Calculated properties

With r2SCAN meta-GGA, we obtain for the Ti₄AuC₂Sb(11-20) surface [No. 187] (film 7.8 angstroms in thickness) a work function of 3.9 eV.
With MEAM (force field), we obtain for the Co₂Cu₅(11-20) surface [No. 166] (film 3.7 angstroms in thickness) a surface energy γ of 1.6 J/m².
With r2SCAN+rVV10, we obtain for the CoRuP₂(001) surface [No. 11] (film 17.3 angstroms in thickness) a D(E) averaged from about 0.2 eV below to about 0.2 eV above E_F of 0.413 states/eV per atom.
With r2SCAN meta-GGA, we obtain for the Ag₃Ga₂(10-11) surface [No. 148] (film 12.0 angstroms in thickness) (remark: doubtful) a D(E) averaged from about 0.2 eV below to about 0.2 eV above E_F of 0.285 states/eV per atom.
With r2SCAN meta-GGA, we obtain for a neutral Zr vacancy (V_{Zr}) in Zr₃Co₂Cu₃ [No. 157] (supercell of 24 atoms) a D(E) averaged from about 0.4 eV below to about 0.4 eV above E_F of 0.732 states/eV per atom.
Calculations on an ultrathin sheet of In₂S₃ with r2SCAN meta-GGA yield a unit cell dimension a of 3.943 Å, a lattice constant b of 6.418 Å and a height difference Δz between the highest and lowest atoms of 7.109 Å.
Calculations on CrRh5 [Amm2] with GGA-PBEsol yield a D(E) averaged from about 0.4 eV below to about 0.4 eV above E_F of 1.154 states/eV per atom.
With r2SCAN meta-GGA, we obtain for the ordered Rb₀.₅Li₀.₅Br(100) surface [No. 71] (film 4.3 angstroms in thickness) an electron affinity of 1.3 eV.
Calculations on CaZr₃N₄ [No. 194] with BEEF-vdW yield a D(E) averaged from about 0.4 eV below to about 0.4 eV above E_F of 0.263 states/eV per atom.
With r2SCAN+D3(BJ), we obtain for AuCu3-type YbSn₃ (remark: doubtful) a D(E) averaged from about 0.2 eV below to about 0.2 eV above E_F of 0.241 states/eV per atom and a Fermi velocity averaged over the Fermi surface of 7.775 10⁵ m/s.
Calculations on the YScSe₂(11-20) surface [No. 164] (film 9.5 angstroms in thickness) with r2SCAN meta-GGA yield a D(E) averaged from about 0.2 eV below to about 0.2 eV above E_F of 0.729 states/eV per atom.
With HSEsol, we obtain for LaY₃Ru₄Pb₄Si₄ [No. 8] a cell volume per atom of 21 Å³/atom.